AlMe3 adsorbed on GaAs(100)-(2×2), ending in As-S pairs, coverage 0.78 per nm², reacted: split into AlC2H6 (on As and S) and CH3 (on As), 1 Al-C bond opened
functional: ωB97M-V//r²SCAN+rVV10
remark: not checked against measurements; counts from the monomer, though the vapour can be largely dimers; other products may be lower
adsorption energy of the reacted state relative to the gas-phase molecule (negative if exothermic): -1.69 eV

gas-phase reaction InCl2(NH2) → InCl(NH2) + Cl
functional: PBE0-D3(BJ)
In-Cl bond length to the leaving ligand in the reactant: 2.310 Å
total Wiberg-Mayer bond index to the leaving ligand: 0.90
relaxed bond force constant k_relaxed for the bond that dissociates: 216 N/m
net Bader charge on the leaving group in the reactant: -0.58 e
vertical bond dissociation energy, electronic energy only: 382 kJ mol⁻¹

amorphous phase of In-Ga-Zn-O with 3:1:2 cation stoichiometry, O atom (bonded to 1 Ga and 3 Zn; 2.96 Å from the defect) at an O vacancy (charge +2; the missing O was bonded to 1 In, 1 Ga and 2 Zn; nearest metals Zn at 2.6 Å, Zn at 2.9 Å, Ga at 3.1 Å, In at 3.1 Å and In at 3.4 Å)
functional: r2SCAN
remark: not checked against measurements; a learned potential made the glass; includes a lasting rearrangement of the glass; without the cell's charged background, about 0.2 eV higher per unit of positive charge; with the core hole its sign may differ
initial-state O 1s core-level shift (CLS) from the mean O binding energy in the defect-free film: 0.01 eV
initial-state O 1s core-level binding energy shift relative to the same atom in the defect-free structure: 0.22 eV

surface reaction cyclo[CH2CH2CH2CH2CH2CH2CH2CH](ads) → cyclo[CH2CH2CH2CH2CH2CH2CHCH](ads) + H(ads) on Cu(111)
functional: harmonic transition-state theory on optB88-vdW//rev-vdW-DF2
remark: the same calculation in rev-vdW-DF2 missed its lab check on barriers
log10 k_fwd (s⁻¹) at 200 °C: 7.8
log10 k_fwd (s⁻¹) at 300 °C: 8.8
log10 k_fwd (s⁻¹) at 400 °C: 9.5
log10 of the reverse reaction rate per site in s⁻¹ at unit coverages and 300 °C: 5.6

gaseous Ni(OH)2⁻, doublet, anion of: dihydroxonickel
functional: ωB97X-D3(BJ)
distance between the central Ni atom and a coordinating O atom: 1.826 Å
bond angle ∠(O–Ni–O): 180 degrees

NbAs in I4_1md, freestanding 0.61-nm-diameter nanowire oriented along the [110] direction, 8 atoms per repeat, as Nb4As4
functional: PBEsol + non-self-consistent spin-orbit coupling on rescaled r²SCAN geometries
remark: partly reconstructed from the ideal cut
density of states at the Fermi level: 0.319 states/(eV atom)

electron-impact ion-pair formation from gas-phase BBrI giving BBr⁺ and I⁻
functional: r²SCAN-D4//ωB97X-D3(BJ)
remark: not checked against measurements
thermodynamic energy threshold E_thr at 0 K: 8.71 eV

Rh4 cluster adsorbed on monolayer MoSe2, lowest flat-lying form
functional: r²SCAN+rVV10
remark: the flat form isn't level
d_min(Rh-Rh) in the cluster: 2.44 Å
min. distance to a surface selenium atom: 2.27 Å
cluster charge by Bader (QTAIM) partitioning: 0.17 e
net spin magnetization of the cluster by Hirshfeld partitioning: 3.6 Bohr magnetons
energy to detach the cluster from the support with its shape held frozen (positive if bound): 5.44 eV

the first intermediate in the aqueous cleavage of the Si-H bond of SiHF2-H by OH⁻, 3 further explicit waters, etchant at 1 mol/L, associative path; at this point: adduct
functional: ωB97M-V/SMD//B3LYP-D4
Si–H(leaving group) Wiberg bond index: 0.84
IAO partial charge of the central Si: 1.46 e
intrinsic atomic orbital (IAO) charge of the departing hydrogen: -0.26 e
Wiberg index of the Si–O bond just formed: 0.67

Pd monomer at a close-packed step on W(110)
functional: transition-state theory on PBEsol with r²SCAN+rVV10's prefactor
remark: the same calculation in r2SCAN+rVV10 missed its lab check on barriers
Γ_hop per path on the terrace at 25 °C: 2400 s⁻¹
Γ_hop per path on the terrace at 100 °C: 130000 s⁻¹
Γ_hop per path on the terrace at 250 °C: 1.3e+07 s⁻¹
Γ_hop per path on the terrace at 400 °C: 1.6e+08 s⁻¹

an isolated pair of neutral H and As atoms, lowest electronic state found, classical scattering by the repulsive part of the potential, by centre-of-mass energy
functional: scalar-relativistic Hartree-Fock
remark: not checked against measurements
momentum transfer cross-section σ_mt at a collision energy of 100 eV: 0.897 Å²
momentum transfer cross-section σ_mt at a collision energy of 300 eV: 0.383 Å²
momentum transfer cross-section σ_mt at a collision energy of 1000 eV: 0.135 Å²
momentum transfer cross-section σ_mt at a collision energy of 3000 eV: 0.0427 Å²

an intermediate of the gas-phase ligand exchange ZrF4 + AlH(CH3)2 → ZrHF3 + Al(CH3)2F, singlet, with both the old and the new bonds
functional: PBE0-D3(BJ)//ωB97X-D3(BJ)
remark: not checked against measurements
298 K enthalpy referenced to the isolated reactants: -115.4 kJ mol⁻¹